Formula  Space group  Functional  Result
Ca₄CoO₅  P3m1  r2SCAN  density 3.72 g/cm³; cohesive energy 5.48 eV/atom
Na₃AuO  Pm3̄m  r2SCAN+rVV10  density 5.10 g/cm³; energy above competing phases 52 meV/atom; cohesive energy 2.91 eV/atom
Zr₂CuAl₅  I4/mmm  PBE  density 4.70 g/cm³; energy above competing phases -11 meV/atom; cohesive energy 4.61 eV/atom; states at Fermi level 0.29 per eV per atom
FePd₂  P3̄m1  r2SCAN  density 10.47 g/cm³; energy above competing phases 51 meV/atom; cohesive energy 4.40 eV/atom; states at Fermi level 0.64 per eV per atom